r²SCAN predicts that PtAl2 (Fm-3m) (fluorite-type structure, in shear on (001) along [100], other stresses relaxed) has an ε⊥ (normal to the slip plane) at shear strain γ = 1.4% of 0.0 %, an ε⊥ (normal to the slip plane) at shear strain γ = 3.5% of -0.1 %, an ε⊥ (normal to the slip plane) at shear strain γ = 7% of -0.6 % and an ε⊥ (normal to the slip plane) at shear strain γ = 8.8% of -1.1 %.
transition-state theory on r²SCAN+rVV10 predicts that the reaction OH* + BuPO3H2 → O2P(OH)Bu* + H2O (BuPO3H2 = butylphosphonic acid) on methylated a-SiO2 representing SiOCH, with surface densities of 2.8 nm⁻² for Si-CH3 and 1.4 nm⁻² for OH (1.45 nm² slab cell, gas phase at 10 Pa) (remark: not checked against measurements; one patch of a glass that a learned potential made; the slab may have a lower form) has a −kB d ln k_des/d(1/T) of the gaseous product at 250 °C of 0.42 eV, a log10 A (s⁻¹) for desorption of the gaseous product at 250 °C of 15.2 and a common logarithm of k_des in s⁻¹ for the volatile product at 250 °C of 11.2.
r²SCAN+rVV10//rev-vdW-DF2 predicts that SiF3N(CH3)2 adsorbed on the Si-terminated (112) surface of tetragonal MoSi2 (remark: the same calculation in rev-vdW-DF2 missed its lab check on binding energies) has a G_ads (harmonic), 10 Pa, 200 °C of 0.43 eV, a G_ads (harmonic), 10 Pa, 300 °C of 0.71 eV and a G_ads (harmonic), 10 Pa, 400 °C of 0.98 eV.
r²SCAN predicts that an O atom (bonded to 2 Ga and 2 Zn; 2.80 Å from the defect) at an O vacancy holding one H (charge +1; as H on metal; the missing O was bonded to 1 In, 1 Ga and 2 Zn; nearest metals Zn at 2.1 Å, Ga at 2.1 Å, In at 2.1 Å, Zn at 2.3 Å and Zn at 3.3 Å) in am-InGaZnO4 (remark: such values missed their lab check; a learned potential made the glass) has a ¹⁷O quadrupolar coupling constant C_Q of -2.93 MHz and a quadrupolar asymmetry of 0.25.
transition-state theory on optB88-vdW//r²SCAN+rVV10 gives the reaction SiMe2(NMe2)2 → SiMe2(NMe2)* + NMe2* (SiMe2(NMe2)2 = bis(dimethylamino)dimethylsilane) on bare Cu(111) slab (0.88 nm² slab cell, gas phase at 10 Pa) (remark: r2SCAN+rVV10 missed its lab check on sticking probabilities; a lower path may exist; crowded by its periodic images; with estimated vibrations) a log10 of the forward rate constant from the adsorbed state (s⁻¹) at 250 °C of -1.7.
r²SCAN+rVV10 predicts that zinc blende GaN with Ca on 4.17% of the cation sites and Ta on 2.08% of the cation sites (stress-free, one quasi-random Ga45Ca2TaN48 cell) has a mean Bader net atomic charge on gallium of 1.65 e, a mean Bader net atomic charge on tantalum of 2.50 e, a mean Bader net atomic charge on calcium of 1.43 e and a mean Bader net atomic charge on nitrogen of -1.65 e.
r²SCAN+rVV10 predicts that the band of the Si-H stretch of SiH2 bonded to Ge and Si (one mode per cell) at the reacting site after the step Si2H6(g) → Si2H5* + H* (at the two atoms of one dimer (bare Si and bare Ge)) on clean Si(001)-(2×1) surface (2.4 nm² per periodic cell) (remark: the product may have lower forms) has a harm. freq. of 2180 cm⁻¹, a fundamental frequency in the Morse oscillator model of 2101 cm⁻¹ and a vibrational wavenumber in the harmonic approximation with hydrogen exchanged for deuterium of 1561 cm⁻¹.
RPBE on rescaled rev-vdW-DF2 geometries predicts that one Ru atom filling a single Al vacancy 4.1 Å beneath the Al/Co-terminated (110) facet of CoAl (remark: the same calculation in rev-vdW-DF2 missed its lab check on pure metals; magnetic, but relaxed without spin) has a substitution energy E_sub (Ru on the Al site, elemental solid reference states) of 2.51 eV.
r²SCAN+rVV10 predicts that the reaction Hf* + 2 BBr3(g) → [2 B in Hf's place, with 2 Br adsorbed]* + HfBr4(g) at a top Hf atom (originally bonded to 5 O) on bare amorphous HfO2 (1.19 nm² cell) (remark: not checked against measurements; one patch of a glass that a learned potential made; the new atom lies far from the old one's site) has a reaction energy of the conversion of -4.85 eV.
r²SCAN on r²SCAN+rVV10 geometries predicts that Sr_Hf–V_O complex at the 180° (010) domain wall in orthorhombic Pca2_1 Hf0.5Zr0.5O2 (tetragonal pattern preserved, polar layers aligned, layered cation ordering along c, charge state 0, defect at (0, 0, 0) and (0.25, -0.25, 0.25) in the nonpolar parent cell, 3-fold coordinated O site, one defect per 53 Å² of wall area) (remark: not checked against measurements; the defect partly reverses its neighbours; the defect changes its form as the wall passes) has an energy difference between the two domains (absolute value) of 0.963 eV.
RPBE ΔSCF on r²SCAN+rVV10 geometries gives a C atom (in C11H22HfN3; bonded to 3 H and N; one of 6 alike) of reacted HfCp(NMe2)3 (split into C11H22HfN3 (on Al and Ru) and H (on Ru)) on clean RuAl(110) surface (areal coverage of 1.00 per square nanometer) (remark: its lab check passed, but had no case like this; other products may be lower) a BE(C 1s) relative to the Fermi edge with single-line experimental calibration of 285.21 eV.
r²SCAN+rVV10 predicts that wurtzite-structure GaN containing 4.17 at.% beryllium and 4.17 at.% titanium relative to total cations (relaxed lattice parameters and positions (zero stress), one Ga44Be2Ti2N48 SQS, no configurational averaging) has a mean Bader net atomic charge on gallium of 1.66 e, a mean Bader net atomic charge on beryllium of 1.73 e, a mean Bader net atomic charge on titanium of 2.05 e and a mean Bader net atomic charge on nitrogen of -1.68 e.
r²SCAN gives interstitial C at the coincidence interface of Al-terminated θ-CuAl2(001) with Ti(0001) (one solute atom per 1.08 nm², matched at 3:15 surface cells, rotated by 15°, Ti strained by 0.1% and -3.6%) (remark: not checked against measurements; an idealized interface, with no sites tried inside the Ti; the partner has distorted; the host has moments that may be an artifact; the interface was relaxed in a higher electronic state; the conductor would break within itself first) a free-surface segregation energy from an interstitial site in bulk CuAl2 (negative if bound) (solute on the Ti fracture surface) of -2.44 eV.
r²SCAN+rVV10 predicts that bis(2,4-dimethylpentadienyl)ruthenium adsorbed on AlN(0001) with 3/4 ML NH2 and 1/4 ML NH3 on the top-layer Al atoms (in-plane cell area 1.00 nm²) (remark: the polar slab has an unscreened field) has a shortest H–H distance between the molecule and the surface of 2.24 Å and a total Bader charge of the adsorbed molecule of 0.00 e.
PBEsol ΔSCF on r²SCAN+rVV10 geometries predicts that a surface O atom (bonded to 3 Ti; accepting an H bond from N; 0.1 Å below the adsorbate-free surface's top heavy atom) beside intact adsorbed NMe3 on TiN(111) covered by 2/3 ML O + 1/3 ML OH, both on the N sites that continue the bulk lattice (areal coverage of 1.08 per square nanometer) (remark: its lab check passed, but had no case like this; an idealized termination; the hole is probably overscreened in this small cell) has a BE(O 1s) relative to the Fermi edge with single-line experimental calibration of 530.76 eV.
r²SCAN+rVV10//rev-vdW-DF2 gives H adsorbed on the Rh(111) surface with 1.9 preadsorbed EtCp ligands per nm² (slab cell with a surface area of 1.57 nm²) (remark: the same calculation in rev-vdW-DF2 missed its lab check on clean surfaces; the slab's lower magnetic state isn't used) a formation energy referenced to gas-phase H2 of -0.60 eV.